formula; symmetry; functional; absorption of a small sphere in water (400 to 700 nm) [μm²/μm³]; absorption of a small sphere in water (700 to 1350 nm) [μm²/μm³]
La2Rh4InSn3 intermetallic; P-4m2, #115; r²SCAN; 21; 7.4
MgIr3P2; C2/m; r²SCAN; 12; 4.2
Ca2Mg2Zn intermetallic; C2/c, #15; r²SCAN; 32; 3.5
TaNb4Cu4Si4 (tantalum niobium copper silicide); I4/m, #87; r²SCAN; 13; 4.4
Y2Zn2Si3 (yttrium zinc silicide); Cmcm, #63; r²SCAN; 13; 4.4
Cu2RuGa intermetallic; P4/mmm, #123; r²SCAN; 15; 5.0
YPdPtSi2 (yttrium palladium platinum silicide); P4/nmm, #129; r²SCAN; 22; 7.1
rutile chromium dioxide; P42/mnm, #136; r2SCAN+U; 9.9; 16